With r2SCAN, against HSE06's band edges, we obtain for Ti on Si's site in 2H-SiC (P63mc) an acceptor level above the VBM of 3.09 eV and a deepest defect energy level (above the VBM or below the CBM, whichever is closer) of 0.08 eV.
With r2SCAN, against HSE06's band edges, we obtain for Ni on Ga's site in Ga7AlAs8 (F-43m) an acceptor level above the VBM of 0.45 eV and a deepest defect energy level (above the VBM or below the CBM, whichever is closer) of 0.45 eV.
Calculations on a substitutional Cr impurity at the Si site in Be₂Si₂AsP₃ (#5) with r2SCAN, against HSE06's band edges yield an acceptor level above the VBM of 1.22 eV and a deepest defect energy level (above the VBM or below the CBM, whichever is closer) of 0.46 eV.
Calculations on a substitutional Be impurity at the Si site in SiB₃ (#74) with r2SCAN, against HSE06's band edges yield an acceptor level above the VBM of 1.11 eV and a deepest defect energy level (above the VBM or below the CBM, whichever is closer) of 1.07 eV.
With r2SCAN, against HSE06's band edges, we obtain for a substitutional In impurity at the Ge site in ZnCdGe₂P₄ (#82) an acceptor level above the VBM of 0.08 eV and a deepest defect energy level (above the VBM or below the CBM, whichever is closer) of 0.08 eV.
With r2SCAN, against HSE06's band edges, we obtain for a substitutional vanadium impurity at the Al site in AlCdCuS₃ (#8) an acceptor level above the VBM of 1.69 eV, a deepest defect energy level (above the VBM or below the CBM, whichever is closer) of 0.24 eV, a defect luminescence band maximum of 1.31 eV and a classical energy barrier to non-radiative capture at the defect of 1.15 eV.
Calculations on the F interstitial in CdHgSeS (#160) with a hydrogen-like model (on r2SCAN's band mass) (remark: a hydrogen-like estimate) yield an acceptor level above the VBM of 0.03 eV and a deepest defect energy level (above the VBM or below the CBM, whichever is closer) of 0.03 eV.
Calculations on a substitutional Mg impurity at the Ga site in wurtzite GaN with a hydrogen-like model (on r2SCAN's band mass) (remark: a hydrogen-like estimate) yield an acceptor level above the VBM of 0.14 eV and a deepest defect energy level (above the VBM or below the CBM, whichever is closer) of 0.14 eV.
Calculations on a substitutional Al impurity at the Si site in CdBeSi₂As₄ (#82) with a hydrogen-like model (on r2SCAN's band mass) (remark: a hydrogen-like estimate) yield an acceptor level above the VBM of 0.03 eV and a deepest defect energy level (above the VBM or below the CBM, whichever is closer) of 0.03 eV.
With r2SCAN+rVV10, against HSE06's band edges, we obtain for a substitutional Cu impurity at the Cd site in Cd₃MgTe₄ (#38) an acceptor level above the VBM of 0.70 eV, a deepest defect energy level (above the VBM or below the CBM, whichever is closer) of 0.70 eV, a defect luminescence band maximum of 1.08 eV and a classical energy barrier to non-radiative capture at the defect of 2.05 eV.
Calculations on the S interstitial in BiY₃O₆ (#148) with r2SCAN, against HSE06's band edges yield an acceptor level above the VBM of 1.30 eV and a deepest defect energy level (above the VBM or below the CBM, whichever is closer) of 1.30 eV.
Calculations on a substitutional As impurity at the S site in ZnCd₄S₅ (#160) with r2SCAN, against HSE06's band edges yield an acceptor level above the VBM of 1.03 eV, a deepest defect energy level (above the VBM or below the CBM, whichever is closer) of 1.03 eV, a defect luminescence band maximum of 0.76 eV and a classical energy barrier to non-radiative capture at the defect of 0.37 eV.